Computed values

Formula  Case  Theory  Remark  Result
HCO adsorbed on the (111) face of rhodium already covered with 1.9 cyclopentadienyl ligands per square nanometer  1.57 nm² cell  r2SCAN+rVV10//rev-vdW-DF2  the same calculation in rev-vdW-DF2 missed its lab check on clean surfaces; the slab's lower magnetic state isn't used  reaction energy to form it from the gases CH4, H2O and H2 1.23 eV
O vacancy near the interface of HfO2/SiO2 on Si(001) (model 2)  2.0 Å into the amorphous HfO2 from interface 3, the second interface of SiO2 with HfO2, at a site bonded to 3 Hf, Fermi level at the VBM of Si, against O2 molecules  DFT-HSE06  one site in one model; not checked against measurements  formation energy, charge state 0 6.51 eV
hydrogen at an interstitial site near the junction of orthorhombic-phase Hf0.5Zr0.5O2(100) and amorphous Al2O3  6.4 Å into the orthorhombic Hf0.5Zr0.5O2 from interface 1, bonded to 1 O at charge +1, bonded to 1 Hf + 2 Zr at charge -1, Fermi level at the VBM of orthorhombic Hf0.5Zr0.5O2, against H2 molecules  DFT-HSE06  one site in one model; not checked against measurements  formation energy, charge state +1 -2.63 eV; formation energy, charge state -1 5.13 eV
Ni(111) with adsorbed CH2CNHCH  -  r2SCAN+rVV10//rev-vdW-DF2  the same calculation in rev-vdW-DF2 missed its lab check  reaction energy to form it from the gases CH4, NH3 and H2 4.05 eV
SiH3SiH2SiH2* on TaSi2(10-12) (Si-terminated) with 7.9 Br per nm² pre-adsorbed  1.53 nm² cell  RPBE//rev-vdW-DF2  the same calculation in rev-vdW-DF2 missed its lab check on clean surfaces; the surface itself rearranges; the layer rearranges into a higher form than its reference, and a lower one may exist; the layer has a lower arrangement that the search missed; may include a further rebuilding of the surface  ΔEf [SiH4(g)/H2(g) reference] 1.34 eV
CH2OH* on PF3-precovered Ir(111), 2.9 PF3 nm⁻²  1.03 nm² cell  r2SCAN+rVV10//rev-vdW-DF2  the same calculation in rev-vdW-DF2 missed its lab check on clean surfaces  reaction energy to form it from the gases CH4, H2O and H2 0.67 eV; adsorption energy difference from the bare surface (positive if weaker) -0.01 eV
substitutional Hf on the Si site near the Si(001) surface covered with HfO2  8.1 Å into the Si from interface 2, the lower (001) face of Si against HfO2, at a site bonded to 4 Si, Fermi level at the VBM of Si, against hcp Hf and Si  HISS  one site in one model; includes a wider rearrangement of the stack; its depth differs with its charge; a hybrid's energy for a metal is a doubtful reference; not checked against measurements  formation energy, charge state +2 2.72 eV; formation energy, charge state +1 3.03 eV
SiH3SiHSiH3 adsorbed on Ni/Si-terminated NiSi(111) precovered with 1.7 CH2CHCH2 per nm²  1.16 nm² cell  rev-vdW-DF2  this method missed its lab check on clean surfaces  ΔEf [SiH4(g)/H2(g) reference] -1.18 eV; adsorption energy difference from the bare surface (positive if weaker) -0.01 eV
Ni(cyclo[CCHCHCHCH])(CH2CHCH2) adsorbed on Al-terminated Ni2Al3(10-11)  -  optB88-vdW//rev-vdW-DF2  the same calculation in rev-vdW-DF2 missed its lab check; an adsorbate's ring lies on the surface, and has nearly left its metal  ΔEf (vs. Ni(s), CH4(g), H2(g)) 6.39 eV
O_i near the amorphous SiO2/amorphous InGaZnO4 interface, model 2  6.3 Å into the amorphous InGaZnO4 from interface 2, bonded to 1 Ga + 1 In + 1 Zn at charge +2, bonded to 1 Ga + 1 In + 1 Zn at charge -2, Fermi level at the VBM of amorphous InGaZnO4, against O2 molecules  DFT-r2SCAN  one site in one model; not checked against measurements  formation energy, charge state +2 0.93 eV; formation energy, charge state +1 0.76 eV
H interstitial near the interface of pseudomorphic Al0.5Ga0.5N with GaN(0001)  6.3 Å into the Al0.5Ga0.5N from interface 1, the Ga face, (0001), of GaN against Al0.5Ga0.5N, bonded to 1 Ga + 1 N at charge +1, bonded to 2 Al + 1 Ga at charge -1, Fermi level at the VBM of GaN, against H2 molecules  DFT-r2SCAN  one site in one model; its depth differs with its charge; not checked against measurements  formation energy, charge state -1 4.31 eV
V_O near the a-HfO2/a-In2O3 interface  1.0 Å into the amorphous HfO2 from interface 1, at a site bonded to 3 Hf + 1 In, Fermi level at the VBM of amorphous In2O3, against O2 molecules  DFT-HSE06  one site in one model; not checked against measurements  formation energy, charge state 0 4.89 eV
V_O near the a-La2O3/a-HfO2 interface  5.8 Å into the amorphous La2O3 from interface 2, at a site bonded to 4 La, Fermi level at the VBM of amorphous La2O3, against O2 molecules  DFT-r2SCAN  one site in one model; not converged with the cell's size; not checked against measurements  formation energy, charge state +1 3.33 eV
atomic H adsorbed on Al-terminated θ-CuAl2(001) precovered with 21.9 H per nm²  1.46 nm² cell  r2SCAN+rVV10//rev-vdW-DF2  the same calculation in rev-vdW-DF2 missed its lab check on clean surfaces; the surface itself rearranges  E_form (ref. H2(g)) 0.12 eV; adsorption energy difference from the bare surface (positive if weaker) 0.20 eV
fluorine interstitial (F_i) in a-In-Ga-Zn-O with In:Ga:Zn = 4:1:1  at a site where it rests at charge -1 as a fluoride ion, with F bonded to Zn at 2.02 Å, Zn at 2.14 Å, In at 2.26 Å, Fermi level at the conduction band minimum, against ½F2  DD-PBE0  a learned potential made the glass; not checked against measurements; one site in one model; includes a lasting rearrangement of the glass  formation energy of the defect in the -1 charge state -3.54 eV
interstitial H near the interface of SiO2 on Si(111)  5.2 Å into the amorphous SiO2 from interface 1, bonded to 1 H at charge +1, bonded to 1 H at charge -1, Fermi level at the VBM of Si, against H2 molecules  DFT-HSE06  one site in one model; its rebonding leaves an atom further out short of a bond; the defect moves or rebonds away from this site; not checked against measurements  formation energy, charge state +1 0.25 eV; formation energy, charge state 0 0.50 eV; formation energy, charge state -1 1.46 eV
Cl_i in a-In-Zn-O (In:Zn = 1:3)  at a site where it rests at charge -1 as a chloride ion, with Cl bonded to Zn at 2.36 Å, Zn at 2.67 Å, Zn at 2.71 Å, Zn at 2.77 Å, Fermi level at the conduction band minimum, against ½Cl2  DFT-r2SCAN  a learned potential made the glass; not checked against measurements; one site in one model; a lower form exists; includes a lasting rearrangement of the glass  formation energy of the defect in the -1 charge state -0.27 eV
N2 interstitial in amorphous Ga-Zn oxide with a cation ratio of Ga:Zn = 5:1  at a site beside a void where it rests at charge 0 as an N2 molecule, with N bonded to no metal, and N bonded to no metal, Fermi level at the conduction band minimum, against N2 gas  HSE06 (relaxed in HSE06)  a learned potential made the glass; not checked against measurements; without dispersion; one site in one model  formation energy of the defect in the 0 charge state 1.60 eV
arsenic vacancy near the interface between HfO2 and Ga-terminated GaAs(001)  1.8 Å into the GaAs from interface 1, the upper cation-terminated (001) face of GaAs against HfO2, at a site bonded to 4 Ga, Fermi level at the VBM of GaAs, against grey As  HISS  one site in one model; includes a wider rearrangement of the stack; not converged with the cell's size; not checked against measurements  formation energy, charge state -2 6.58 eV
Pt(111) with adsorbed CCHCH2CHCCHCHC  -  r2SCAN+rVV10//rev-vdW-DF2  the same calculation in rev-vdW-DF2 missed its lab check  ΔEf [CH4(g)/H2(g) reference] 8.32 eV
SiH3SiHSiH3 adsorbed on the CO-precovered Si-terminated CoSi2(111) surface (3.6 CO/nm²)  1.12 nm² cell  optB88-vdW//rev-vdW-DF2  the same calculation in rev-vdW-DF2 missed its lab check on clean surfaces; an adsorbed state may be short-lived  ΔEf [SiH4(g)/H2(g) reference] -0.77 eV
cyclo[CCH2CHCHCH] adsorbed on Hf/N-terminated HfN(100)  -  optB88-vdW//rev-vdW-DF2  the same calculation in rev-vdW-DF2 missed its lab check  ΔEf [CH4(g)/H2(g) reference] 5.12 eV
CH3CHCH3(ads) on NiAl(100) with Al termination  -  optB88-vdW//rev-vdW-DF2  the same calculation in rev-vdW-DF2 missed its lab check  ΔEf [CH4(g)/H2(g) reference] 0.95 eV
interstitial O atom in the vicinity of the SiO2/Si3N4 interface  0.5 Å into the amorphous SiO2 from interface 2, bonded to 2 Si at charge +2, bonded to 2 Si at charge -2, Fermi level at the VBM of amorphous Si3N4, against O2 molecules  DFT-r2SCAN  one site in one model; its depth differs with its charge; not checked against measurements  formation energy, charge state -2 1.87 eV